Computed values

According to r2SCAN on r2SCAN+rVV10 geometries, an O atom (in CH3O3S; bonded to S; one of 2 alike) of reacted MeSO3H (split into CH3O3S (on Si) and H (on O)) on dried a-SiO2 with strained, exposed Si atoms and 1.4 free OH groups per nm² (adsorbed at a surface density of 0.69 × 10¹⁴ per cm²) (remark: one small patch, and a learned potential made the glass; the surface is metastable, as it has a lower form; other products may be lower) has a ground-state partial charge on O from Bader analysis of -1.31 e, a Bader charge of O with the core hole (hole charge included) of -0.72 e, a ΔN_Bader of the adsorbate (core-hole state minus ground state, overestimates charge transfer) of 0.08 and a full span of initial-state O 1s XPS shifts within the set of like atoms (highest − lowest) of 0.13 eV.